compound, system, functional, remark, result
"HfO2(-111) (monoclinic, hydroxylated, 2.3 terminal OH nm⁻² + 2.3 bridging OH nm⁻²)", "Cl atom (in Cl3Si; bonded to Si, and to Hf of the surface; one of 2 alike) of reacted SiCl4 (split into Cl3Si (on Hf and O) and Cl (on Hf)), coverage = 0.76/nm2", r²SCAN+rVV10, other products may be lower, bond length Cl-Si 2.15 Å; bond length Cl-Hf (to the surface) 2.76 Å; height above the adsorbate-free surface's top heavy atom 0.9 Å
amorphous Al2O3 with 7.2 OH per nm², "reaction O-H* + MoO2Cl2 → O-MoO2Cl* + HCl at a full inhibitor layer of CF3COOH (bound by CF3COOH + OH* → C2O2F3* + H2O; 3.6 per nm²), less one molecule per cell,, 1.11 nm² cell, gas at 10 Pa", transition-state theory on r²SCAN+rVV10, not checked against measurements; one patch of a glass that a learned potential made; the slab has a lower form; with estimated vibrations, Arrhenius activation energy of the reaction from the adsorbed state (400 °C) 0.89 eV; log10 of the prefactor of the reaction from the adsorbed state in s⁻¹ (400 °C) 13.2; log10 of the rate constant of the reaction from the adsorbed state in s⁻¹ (400 °C) 6.5; log10 of the reverse rate constant in s⁻¹ (400 °C) 10.3; log10 of the reaction probability per collision (400 °C) -3.1
vacuum-separated ZrO2 (001) slab containing 6 cation planes and constructed from the non-centrosymmetric orthorhombic structure (space group Pca2_1), "polar along c, unpassivated, lateral cell optimized, areas and face polarities as cut", PBEsol in Quantum ESPRESSO on r²SCAN+rVV10 geometries, "not checked against measurements; the film left that phase as it relaxed, and what it became depends on the search", "excess energy per surface area (mean of both faces, relative to the crystal) 0.881 J/m²"
SbF2⁻ formation by electron attachment to gas-phase SbF2Cl with loss of a neutral chlorine atom, -, B2GP-PLYP-D3(BJ)//ωB97X-D3(BJ), not checked against measurements, thermochemical threshold energy at 0 K 2.23 eV